Calculated properties

We ran HSE06-D3(BJ)//r²SCAN+rVV10 on the reaction MnH2* → Mn vacancy + MnH2(g) at a top Mn atom (originally bonded to 5 Cl) on MnCl2(10-14) (1.58 nm² cell) (remark: not checked against measurements; a state may be metastable) and found that its desorption energy of the etching product is 2.54 eV. We ran PBEsol ΔSCF on HSE06+D3(BJ) geometries on a Se atom (bonded to 1 O at 1.72 Å and 3 W at 2.49 to 2.54 Å; 1.7 Å from the defect's centre; 1.4 Å into the monolayer WSe2 from the interface) at an O dangling bond (backed by one Hf) (charge +1; 0.3 Å into the amorphous HfO2 from the interface) in a stack of a-HfO2 on monolayer WSe2 (remark: atoms' shifts narrowly missed their lab check; one small model of the interface; includes a wider rearrangement of the stack; atoms move off their sites) and found that its Se 3d core-level binding-energy shift relative to the mean line inside the defect-free monolayer WSe2 is 1.83 eV, its initial-state part of the Se 3d shift (relative to the mean line inside the monolayer WSe2 without the defect) is 1.95 eV and its final-state (screening) part of the Se 3d shift (relative to the mean line inside the monolayer WSe2 without the defect) is -0.12 eV. When the point defect Mg_{C} in carbon (C) [Fd-3m] (overall spin moment 3 μB when the defect charge is +1, 2 μB when it is 0) is calculated with hybrid DFT (HSE06), the generalized coordinate change ΔQ, charge states +1/0 is 0.40 amu^½ Å and the largest shift in atomic position between the relaxed +1 and 0 charge states is 0.05 Å. We ran r²SCAN+rVV10 on the reaction O-MoF5* + H2O → O-MoF4(OH)* + HF (co-reactant's ligand exchange; following O-H* + MoF6 → O-MoF5* + HF; the grafted Mo is bonded to one O and one OH of the surface) on amorphous InGaZnO4 with 6.9 OH per nm² (1.16 nm² cell) (remark: one patch of a glass that a learned potential made; the saddle may be that of another motion) and found that its ΔE_ZPE of the intrinsic activation barrier (adsorbed state → TS) is -0.03 eV and its ZPE(TS) − ZPE(separated reactants) is 0.07 eV. We ran HISS on O-site F in amorphous In-Zn mixed oxide ([In]:[Zn] = 2:1) (O site originally coordinated by four In atoms at 2.05, 2.10, 2.20 and 2.34 Å) (remark: a learned potential made the glass; not checked against measurements; one site in one model) and found that its Fermi level, counted upwards from the conduction band minimum, at which the ion takes two electrons and parts into a neutral O vacancy and a distant ion (charge +1) is 0.73 eV. When the reaction SnH4(g) → SnH3* + H* (dissociative adsorption; SnH3 goes to the Ge atom and H to the Sn atom) at neighbouring atoms of two dimers in one row (bare Ge and bare Sn) on clean Ge(001)-2×1 (2.56 nm² cell) is calculated with RPBE//r²SCAN+rVV10 (remark: not checked against measurements), the adsorption energy prior to reaction, negative for binding is -0.01 eV, the energy change on going from the separated reactants to the product is 0.75 eV and the reaction energy at the most stable site found, from separated reactants to product is -0.63 eV. We ran r²SCAN with semicore states on an O atom (bonded to 1 Ga and 3 Zn at 1.83 to 2.22 Å) in amorphous multicomponent oxide with In, Ga and Zn cations in a mole ratio of 1:3:6 (sample 8, generated by quenching, no defect introduced) (remark: such values missed their lab check; a learned potential made the glass) and found that its nuclear quadrupole coupling constant C_Q of ¹⁷O is 3.31 MHz. When a nearest-neighbor Ga_{Mg}–H_{i} pair in periclase (magnesium oxide) (charge -2, atom: Mg with 1 H at 1.78 Å and 6 O at 2.13 to 2.24 Å, 1.8 Å from the defect) is calculated with HSE06 ΔSCF on r²SCAN geometries (remark: such values missed their lab check, which had only other elements; the frozen core may make Mg's shifts 10 to 20% too large), the Mg 2p binding energy shift with respect to the pristine bulk is -0.65 eV. We ran hybrid DFT (HSE06) on a nearest-neighbor Mg_{Al}–S_{N} pair in wurtzite aluminum nitride (charge +1, spin 1/2, about Cs symmetry, nucleus: Al with 4 N at 1.87 to 1.90 Å, 1.9 Å from the atom with the most spin, mean of 2 alike) and found that its Voronoi spin population of the atom is -0.004 electrons, its site-projected net spin of s character (PAW sphere) is -0.003 electrons, its PAW-sphere p spin population of the atom is -0.006 electrons and its atomic d spin population ρ_d (PAW sphere) is 0.003 electrons. We ran r²SCAN on HSE06 geometries on the point defect Co_{Zr} in monoclinic zirconia (charge -1, spin 2, about C1 symmetry, nucleus: O with 1 Co at 2.01 Å and 2 Zr at 2.03 to 2.04 Å, 2.01 Å from the atom with the most spin) (remark: in a test radical the isotropic part was over 25% off the all-electron value) and found that its ¹⁷O isotropic hyperfine coupling constant is -16.0 MHz and its axial component of the ¹⁷O hyperfine tensor, (A∥ − A_iso)/2 is -5.80 MHz. When rearranged NH2/NH-terminated amorphous Si3N4 after adsorption of 6.9 HF/nm² (1.16 nm² slab cell) is calculated with RPBE//r²SCAN+rVV10 (remark: a rebuilt layer, which a real surface needn't reach; one patch of a glass that a learned potential made; the starting surface has a lower form), the shift of the vacuum level from the unmodified surface, relative to the potential deep in the slab is 0.38 eV. When an N vacancy close to the Si3N4/GaN interface for the two polar orientations of GaN (1.4 Å deep in GaN, interface 1, Ga-face (0001) GaN/Si3N4) is calculated with hybrid DFT (HSE06) (remark: one site in one model; a metastable level; this method missed its lab check), the defect transition level (+3/+2) above E_V of GaN is 0.53 eV, the defect transition level (+2/+1) above E_V of GaN is 0.36 eV and the defect transition level (+1/0) above E_V of GaN is 3.02 eV. We ran rev-vdW-DF2 on the B in-diffusion saddle point at the (110)-oriented W surface (B coverage 1.8 atoms/nm², between the most stable surface site and the most stable subsurface site up to 2.15 Å deep) and found that its height of B relative to the top atomic plane of the clean surface is 0.29 Å, its B–W nearest-neighbour distance is 2.00 Å and its Bader charge on B is -0.67 e. When the point defect Cr_{Ti} in rutile titanium dioxide [P42/mnm] (charge 0, spin 1, about C2 symmetry, nucleus: Ti with 6 O at 1.85 to 2.09 Å, 3.55 Å from the atom with the most spin, mean of 2 alike) is calculated with DD-PBE0 on HSE06 geometries, the Voronoi spin population of the atom is 0.010 electrons. When one impact of a neutral 50 eV Ar atom on Si(100)-(2×1), with one F on each dimer atom (incident along the normal, on a line that passes 1.28 Å from F 1.5 Å above the top and 1.26 Å from Si at the top, slab at 0 K, depths below the host's highest atom, negative above it) is calculated with r²SCAN molecular dynamics (remark: one trajectory, not a mean), the instantaneous separation r between the projectile and its nearest neighbour at 330 fs is 3.57 Å. When an In atom (with a share of the trapped electrons; neighbours O at 2.14, 2.15 and 2.17 Å; nearest metal Ga at 2.69 Å; 1.69 Å from the defect) at an O vacancy (charge 0; the missing O was bonded to 1 In and 2 Ga; nearest metals Ga at 1.6 Å, In at 1.7 Å, Ga at 2.8 Å, Ga at 3.2 Å and Ga at 3.6 Å) in amorphous multicomponent oxide with In, Ga and Zn cations in a mole ratio of 2:3:1 is calculated with DFT (r2SCAN) (remark: a learned potential made the glass; includes a lasting rearrangement of the glass), the sphere-projected s population difference for the same atom (defective minus defect-free) is 0.13. When Ta self-diffusion along the Σ11 (332)[1-10] symmetric tilt grain boundary in bcc Ta is calculated with DFT-PBEsol (remark: the same calculation in r2SCAN missed its lab check), the V_Ta formation energy is 1.65 eV and the Ta self-interstitial formation energy is 2.20 eV. When an ordered monolayer of the thiol C18H38S (R-SH → RS* + ½ H2, R = octadecyl) on pristine Ru(0001) (packing density 5.29 molecules/nm², 1 per supercell) is calculated with rev-vdW-DF2 (remark: this kind of calculation missed its lab check; such tilts were far too large), the tail-group tilt (from surface normal) is 2 °. When an F atom (bonded to B; one of 3 alike) of intact adsorbed BF3 on Si0.5Ge0.5(100) with Si–OH and Ge–H on every dimer, alternating sides along the dimer row (0.82 nm⁻² coverage) is calculated with r²SCAN on r²SCAN+rVV10 geometries (remark: one random arrangement of the alloy), the Bader charge on F in the ground state is -0.86 e, the atoms-in-molecules (AIM) charge on F with the core vacancy present and its charge counted is -0.03 e, the ΔN_Bader of the adsorbate (core-hole state minus ground state, overestimates charge transfer) is 0.11 and the spread of the F 1s initial-state shifts across like atoms (highest minus lowest) is 0.20 eV. When an O atom (bonded to 1 H at 0.97 Å, 1 Si at 1.69 Å and 1 Zr at 2.21 Å; bonded to the added H; 0.6 Å into the amorphous SiO2 from the SiO2/Hf0.5Zr0.5O2 interface nearest the channel's lower face) at interstitial H (charge +1; 1.2 Å into the amorphous SiO2 from the SiO2/Hf0.5Zr0.5O2 interface nearest the channel's lower face) in a stack of Hf0.5Zr0.5O2/SiO2 gate stack on Si(001) is calculated with r²SCAN ΔSCF on HSE06 geometries (remark: atoms' shifts narrowly missed their lab check; one small model of the interface; a final state kept from drawing electrons into an empty level), the O 1s core-level shift (CLS) referenced to the same atom in the defect-free cell is 3.31 eV. We ran DFT (r2SCAN) on an extra Pt atom in amorphous Ru50Ti50 (relaxed from the largest voids, mean over sites) (remark: this method missed its lab check; a learned potential made the glass; single hops understate the barrier to diffusion) and found that its smallest single-jump activation barrier is 1.09 eV. We ran hybrid DFT (HSE06) on Os on Sn's site in rutile SnO2 [P42/mnm] (net spin 1 μB at charge +3 and 0 μB at charge +2) (remark: such barriers missed their lab check, and real ones can be far lower) and found that its classical electron capture barrier at charge +3 from the configuration coordinate diagram is 1.29 eV, its electron capture barrier from Marcus theory (initial charge state +3) is 1.36 eV, its classical thermal barrier for hole capture from the 1D configuration-coordinate model, starting charge state +2 is 0.13 eV and its hole capture barrier from Marcus theory (initial charge state +2) is 0.13 eV. When an ordered monolayer of the amine C12H27N (R-NH2 → RNH2*, R = dodecyl) on bare β-Ga2O3(010) (4.37 molecules per nm², 3 per cell) is calculated with rev-vdW-DF2 (remark: this kind of calculation missed its lab check; such tilts were far too large; includes a rearrangement of the surface), the mean polar angle of the tail axes w.r.t. the surface normal is 37.7 °. We ran ωB97X-D3(BJ) on gaseous Mo((CH3)3CN)2(SiCl3)Cl and found that its permanent electric dipole moment (μ) is 5.10 D.